First-principles data

According to GGA-PBE, trigonal ZnCdSe₂ (P3m1, No. 156) (ε_biax = +1.2% in the (0001) plane) has a CBM effective mass of 0.07 m0.

According to rSCAN, orthorhombic FePb₂TaO₆ (Pmna, No. 53) (remark: not the ground state; doubtful: it includes the strain energy of another functional's geometry) has a relative energy vs. C2/m ordering of 5.969 meV per atom.